Computed values

Calculations on tetragonal niobium trialuminide [I4/mmm] (D022 structure, uniaxial tension along [001] at a constant hydrostatic pressure of 8 GPa, all other stress components relaxed, stress and strain measured from the hydrostatic state) with r²SCAN yield a bond distance r_Nb–Al (bond with the largest elongation, ε_tensile = 12.5%) of 3.009 angstrom, a bond distance r_Nb–Al (bond with the largest elongation, ε_tensile = 15%) of 3.049 angstrom and a bond distance r_Nb–Al (bond with the largest elongation, ε_tensile = 17.5%) of 3.089 angstrom.